- Ga₅AlP₆ in No. 8: HSE06@PBE calculated direct band gap 2.417 eV
- SrPbHf₂O₆ in No. 123: HSE06 hybrid DFT calculated direct band gap 4.550 eV